First-principles data

Crystal	Case	Method	Remark	Result
chd adsorbed on Al/Ru-terminated RuAl(110)	chd: 1,3-cyclohexadiene	rev-vdW-DF2	-	adsorption zero-point energy difference, adsorbed minus free state 0 eV; net charge of the adsorbed species by Bader analysis -0.45 e; adsorption-induced work function change at a coverage of one adsorbate per 1.01 nm² -0.68 eV; highest-frequency harmonic mode of the adsorbate 3050 cm^-1
Hacac adsorbed on Ni/Si-terminated NiSi(010) (axes b < a < c)	Hacac: acetylacetone (enol)	rev-vdW-DF2	-	adsorption zero-point energy difference, adsorbed minus free state 0 eV; net charge of the adsorbed species by Bader analysis -1.53 e; adsorption-induced work function change at a coverage of one adsorbate per 1.16 nm² -0.87 eV; highest-frequency harmonic mode of the adsorbate 3040 cm^-1
SiF4 adsorbed on Ir(100)	-	rev-vdW-DF2	-	adsorption zero-point energy difference, adsorbed minus free state 0.02 eV; net charge of the adsorbed species by Bader analysis -0.05 e; adsorption-induced work function change at a coverage of one adsorbate per 1.19 nm² -0.05 eV; highest-frequency harmonic mode of the adsorbate 983 cm^-1
CHCCHCCF₂ on the (101) face of Al/Cu-terminated θ-CuAl₂	-	rev-vdW-DF2	-	adsorption zero-point energy difference, adsorbed minus free state 0.02 eV; net charge of the adsorbed species by Bader analysis -2.76 e; adsorption-induced work function change at a coverage of one adsorbate per 1.41 nm² 0.32 eV; highest-frequency harmonic mode of the adsorbate 2986 cm^-1
Al(acac)Cl₂/NiAl(100) (Al-terminated)	acac: acetylacetonate	rev-vdW-DF2	an adsorbate has partly split	adsorption zero-point energy difference, adsorbed minus free state -0.04 eV; net charge of the adsorbed species by Bader analysis -2.44 e; adsorption-induced work function change at a coverage of one adsorbate per 1.49 nm² 0.20 eV; highest-frequency harmonic mode of the adsorbate 3057 cm^-1
CH₄ adsorbate on D0₂₃-type ZrAl₃(110), Al termination	-	rev-vdW-DF2	-	adsorption zero-point energy difference, adsorbed minus free state 0.02 eV; net charge of the adsorbed species by Bader analysis -0.03 e; adsorption-induced work function change at a coverage of one adsorbate per 1.47 nm² -0.02 eV; highest-frequency harmonic mode of the adsorbate 3053 cm^-1
Co(acac)3 adsorbed on Co(0001)	acac: acetylacetonate	rev-vdW-DF2	-	adsorption zero-point energy difference, adsorbed minus free state -0.2 eV; net charge of the adsorbed species by Bader analysis -2.05 e; adsorption-induced work function change at a coverage of one adsorbate per 1.33 nm² -1.51 eV; highest-frequency harmonic mode of the adsorbate 3107 cm^-1
BCl₃_ads on rhodium (100)	-	rev-vdW-DF2	-	adsorption zero-point energy difference, adsorbed minus free state -0.02 eV; net charge of the adsorbed species by Bader analysis -0.34 e; adsorption-induced work function change at a coverage of one adsorbate per 1.16 nm² -0.25 eV; highest-frequency harmonic mode of the adsorbate 583 cm^-1
Al(N(CH3)2)3 adsorbed on Al/Cu-terminated η2-CuAl(001) (axes b < c < a)	-	rev-vdW-DF2	-	adsorption zero-point energy difference, adsorbed minus free state 0.04 eV; net charge of the adsorbed species by Bader analysis -0.39 e; adsorption-induced work function change at a coverage of one adsorbate per 1.48 nm² -0.50 eV; highest-frequency harmonic mode of the adsorbate 3020 cm^-1
TiF3 adsorbed on Si/Ti-terminated C54-TiSi2(131) (axes a < b < c)	-	rev-vdW-DF2	-	adsorption zero-point energy difference, adsorbed minus free state 0.04 eV; net charge of the adsorbed species by Bader analysis -0.28 e; adsorption-induced work function change at a coverage of one adsorbate per 1.11 nm² 0.48 eV; highest-frequency harmonic mode of the adsorbate 675 cm^-1
c-CH(SiI₃)CHCHCHCH adsorbed on HfSi(210) with Si termination (cell axes b < c < a)	-	rev-vdW-DF2	-	adsorption zero-point energy difference, adsorbed minus free state -0.02 eV; net charge of the adsorbed species by Bader analysis -0.94 e; adsorption-induced work function change at a coverage of one adsorbate per 1.07 nm² 0.07 eV; highest-frequency harmonic mode of the adsorbate 3132 cm^-1
HfF₃* on Hf/N-terminated HfN(100)	-	rev-vdW-DF2	-	adsorption zero-point energy difference, adsorbed minus free state 0.04 eV; net charge of the adsorbed species by Bader analysis -0.62 e; adsorption-induced work function change at a coverage of one adsorbate per 1.03 nm² 1.48 eV; highest-frequency harmonic mode of the adsorbate 592 cm^-1